Simulation summary

crystal	space group	theory	highest infrared-active longitudinal optical mode frequency [cm^-1]
SrBi2O6	#193	r2SCAN	586
LaB2O4Cl	#2	r2SCAN	1565
K3BeF5	#140	r2SCAN	894
Ti3Pt4Sb4	#121	r2SCAN	276
Cs2SiP2	#72	r2SCAN and r2SCAN+rVV10	482
BaSrAuBi	F-43m	r2SCAN and r2SCAN+rVV10	115
ScSe2	C2/m	r2SCAN	302
Tl4CdV5O15Cl	P4	r2SCAN	1055
YScO2(O2)	#8	r2SCAN	923
NbIrSe4	#8	r2SCAN and r2SCAN+rVV10	325
Co(C2H8N2)(C2O4)	#2	r2SCAN+rVV10 and HSE06	3473
Ba4Hf3TiO12	#38	r2SCAN	728